Formula; Symmetry; Functional; Formation enthalpy [eV/atom]
La₃Ir₂Ga₃; Cmcm, orthorhombic; r²SCAN; -0.81